Q: What does PBE give for Gd3CrS6 (C2/m)?
A: The theoretical minimum direct band gap is 0.79 eV.